Calculated properties

crystal & case & theory & remark & ΔE$_B$(O 1s, initial state) with respect to the pristine-film O average [eV] & change in the atom's initial-state O 1s binding energy on introducing the defect [eV] \\
\hline
InGaZnO$_4$ in the amorphous state & O atom (bonded to 1 In and 3 Zn; 2.61 Å from the defect) at an O vacancy holding one H (charge -1; as H on metal; the missing O was bonded to 3 In; nearest metals In at 1.9 Å, In at 2.0 Å, In at 2.2 Å, Zn at 3.0 Å and In at 3.1 Å) & r2SCAN meta-GGA & not checked against measurements; a learned potential made the glass; it may ionize in a larger cell; metals trap two of the electrons, and in HSE06 such forms are almost never as stable as charge +1; without the cell's charged background, about 0.2 eV higher per unit of positive charge; with the core hole its sign may differ & 0.12 & -0.07 \\